DFT results

We ran EV93 on a calcium atom occupying a potassium lattice site (CaK) (site 3 of 3) in ordered K1.5Na0.5ZnSn (Pm, monoclinic) (1 in 12) and found that its theoretical widest gap near the Fermi level is 0.220 eV and its theoretical gap between filled and empty levels is 0.000 eV.